With DFT (PBEsol), we obtain for Mg3Cd2Se5 (space group I-4m2) a lowest optical phonon at the zone centre (negative if imaginary) of 37.99 cm⁻¹.
With DFT-LDA, we obtain for Cs₂F₅Hg (space group P4/mmm, tetragonal) a lowest optical phonon at the zone centre (negative if imaginary) of 48.19 cm⁻¹.
With DFT (PBEsol), we obtain for Al₃N₇Sc₄ (space group R3m, rhombohedral) a lowest optical phonon at the zone centre (negative if imaginary) of 98.70 cm⁻¹.
Calculations on CdPb₃S₃Se (space group Pmmm, orthorhombic) with HSE06 hybrid DFT yield a lowest optical phonon at the zone centre (negative if imaginary) of -45.58 cm⁻¹.
Calculations on La₂MgN₂ (space group I4/mmm, tetragonal) with PET-MAD-S 1.6 (machine-learned potential) yield a lowest optical phonon at the zone centre (negative if imaginary) of 100.5 cm⁻¹.
With HSE06+D3(BJ), we obtain for 1T-TaTe₂ (space group P3̄m1, trigonal) a lowest optical phonon at the zone centre (negative if imaginary) of 124.5 cm⁻¹.
With PET-OMat-S (machine-learned potential), we obtain for Si3C (space group C2/m) (-1.5% biaxial strain in the (001) plane) a lowest optical phonon at the zone centre (negative if imaginary) of 69.30 cm⁻¹.
Calculations on Hg3ZnSTe3 (space group R3m) with DFT-LDA yield a lowest optical phonon at the zone centre (negative if imaginary) of 17.49 cm⁻¹.
With rVV10, we obtain for As₂Se₃ (space group C2/m, monoclinic) (+1.5% uniaxial strain along [100]) a lowest optical phonon at the zone centre (negative if imaginary) of 45.21 cm⁻¹.
With DFT (PBEsol), we obtain for AlInW2O8 (space group P-3m1) a lowest optical phonon at the zone centre (negative if imaginary) of 25.88 cm⁻¹, a mean electronic relative permittivity of 3.460, a long-wavelength refractive index (mean over directions) of 1.860 and a birefringence (extraordinary less ordinary index) of -0.064.
With HSE06 hybrid DFT, we obtain for Ag₃Al₄Ti (space group P4/mmm, tetragonal) a lowest optical phonon at the zone centre (negative if imaginary) of 38.46 cm⁻¹.
With r2SCAN meta-GGA, we obtain for OS₈W₃ (space group Cmmm, orthorhombic) (at 6 GPa) a lowest optical phonon at the zone centre (negative if imaginary) of -456.4 cm⁻¹.